formula & symmetry & system & functional & remark & result \\
\hline
BaPdAgZn & - & (11-20) thin film, ca. 9 Å thick, outermost silver exchanged for magnesium & PBEsol & - & workfunction 3.1 eV \\
orthorhombic Ta2NbMo9 & Immm, orthorhombic & - & optPBE-vdW & - & density of states N(E) averaged over approximately E_F ± 0.4 eV 0.539 states/eV per atom; ΔH_mix relative to NbMo3 (Fm-3m) and TaMo3 (Fm-3m) -0.189 meV atom⁻¹ \\
tetragonal Pd4Cu5 & I4/mmm, tetragonal & (110) surface, t_film = 11.3 Å & LDA & - & density of states N(E) averaged over approximately E_F ± 0.2 eV 0.644 states/eV per atom \\
tetragonal MgTiPd14 & P4/mmm, tetragonal & neutral Mg(Pd) center (site 2 of 5), 32-atom simulation cell & r²SCAN & - & average nearest-neighbor outward relaxation at the defect site -0.003 Å; maximum atomic displacement in the host lattice 0.013 Å \\
NbSn2S6 & - & Sb(Sn) center in a sheet, 1-in-8 replacement & r2SCAN+D3(BJ) & - & workfunction 6.1 eV \\
trigonal Hf2Ni4ZnIn & P-3m1, trigonal & (10-10) surface, t_film = 7.2 Å & PBEsol & - & density of states N(E) averaged over approximately E_F ± 0.2 eV 0.594 states/eV per atom \\
GeSiC & P1 & neutral H interstitial, 48-atom cell & HSE06 & - & density of states N(E) averaged over approximately E_F ± 0.4 eV 0.054 states/eV per atom \\
Sn5Ge2Si5 & Pm & - & HSE06 & doubtful & density of states N(E) averaged over approximately E_F ± 0.4 eV 0.050 states/eV per atom \\
tetragonal Hf5Fe4Zn & P4/mmm, tetragonal & (110) surface, t_film = 8.8 Å & r²SCAN & - & calculated E_g 0.0 eV \\
orthorhombic Ni3Sn2In & Cmcm, orthorhombic & - & r²SCAN & - & E_form -0.2 eV atom⁻¹ \\
monoclinic Ba3Cu2Si4 & C2/m, monoclinic & - & HSE06 & - & density of states N(E) averaged over approximately E_F ± 0.2 eV 0.478 states/eV per atom \\
Ru6CoCuAl8 & P4/mmm & Fe substituting for Co, 1 in 4 & r²SCAN & doubtful & substitution energy 0.0 eV \\
orthorhombic ZnSiN2 & Pna21 & Te substituting for Zn, 1 in 8 & B3PW91 & - & calculated largest spacing between adjacent energy levels near the Fermi level 2.674 eV; calculated ε(lowest unoccupied) − ε(highest occupied) 2.674 eV \\
hexagonal Pt3Pd & P63/mmc, hexagonal & - & EAM (force field) & - & c44 43.08 GPa; Poisson's ratio from the Hill-averaged bulk and shear moduli 0.394; polycrystalline longitudinal elastic wave velocity v_l 4.286 km s⁻¹; aggregate shear-wave velocity V_S 1.792 km s⁻¹; Debye temperature derived from elastic moduli 244.3 K \\
orthorhombic Cu14ZnSn & Amm2, orthorhombic & neutral V(Cu) center (site 5 of 7), 48-atom supercell, referenced to the pure elements & HSE06 & doubtful: it includes the strain energy of another functional's geometry & ΔE_f 1.1 eV \\
NbW2 & Cmmm & (100) surface, 9.5 Å film & HSE06 & - & density of states N(E) averaged over approximately E_F ± 0.2 eV 0.683 states/eV per atom \\
Cu3Sn & P63/mmc & Ni substituting for Cu, 1 in 18 & HISS & - & density of states N(E) averaged over approximately E_F ± 0.4 eV 0.217 states/eV per atom \\
monoclinic Na2MgIrO4 & P2/m, monoclinic & - & HSEsol & - & density of states N(E) averaged over approximately E_F ± 0.4 eV 0.014 states/eV per atom; maximum site-projected spin moment 0.563 Bohr magnetons \\
hexagonal Pt2Si3 & P63/mmc, hexagonal & - & r²SCAN & - & density of states N(E) averaged over approximately E_F ± 0.4 eV 0.255 states/eV per atom \\
rhombohedral MnIn2GeO6 & R3, rhombohedral & - & HISS & doubtful & calculated largest spacing between adjacent energy levels near the Fermi level 2.887 eV \\
tetragonal MgY2Ag5 & I4/mmm, tetragonal & neutral V(Ag) center (next to 8 Ag, 2 Mg and 4 Y), 32-atom supercell, referenced to the pure elements & PBEsol & - & ΔE_f 1.0 eV \\
rhombohedral LiLa2FeO6 & R-3, rhombohedral & Au(Fe) center, 1-in-4 replacement & r2SCAN+rVV10 & not the ground state & substitution energy 5.1 eV \\
monoclinic Sr2CuP2O8 & C2/m, monoclinic & - & HSE06 & not the ground state & maximum site-projected spin moment 0.770 Bohr magnetons \\
tetragonal LaMn2Al2C & P4/mmm, tetragonal & neutral V(La) center, 24-atom supercell, referenced to the pure elements & LDA & doubtful: it includes the strain energy of another functional's geometry & ΔE_f 3.7 eV \\
monoclinic SrAu2SnSe2S2 & C2, monoclinic & - & MVS & - & hole conductivity effective mass (directional harmonic mean) 0.465 mₑ \\
rhombohedral Mn2Pd4InSn & R-3m, rhombohedral & neutral Sn(Pd) center (next to 1 In, 4 Mn and 3 Sn), 32-atom supercell, referenced to the pure elements & SCAN+rVV10 & doubtful: it includes the strain energy of another functional's geometry & ΔE_f 2.5 eV \\
hexagonal aluminium oxide & P63/mmc, hexagonal & (10-10) surface, t_film = 5.2 Å & LDA & - & valence band maximum below the vacuum level 6.8 eV \\
Eu2CN2Cl2 & C2/m & - & PBEsol & - & net magnetic moment μ 2.0 μ_B/atom \\
Mg4La2AuAg & Amm2 & (110) surface, 8.0 Å film & HSE06 & - & calculated E_g 0.0 eV \\
tetragonal Sr2Ir3AgGa4 & P-4m2, tetragonal & neutral O(i) center, 30-atom supercell, referenced to the pure elements & r²SCAN & - & ΔE_f -2.1 eV \\
In3AlAs2Sb2 & P1 & neutral As vacancy (next to 2 Al and 2 In), 32-atom cell, from the pure elements & PET-OMat-S (machine-learned potential) & - & ΔE_f 2.4 eV \\
monoclinic In4Al3As4Sb3 & Cm, monoclinic & neutral Al(As) center (site 2 of 4), 42-atom supercell, referenced to the pure elements & PBEsol & doubtful: it relaxed to a cell whose proportions differ from the given one's by over 8% & ΔE_f 2.1 eV \\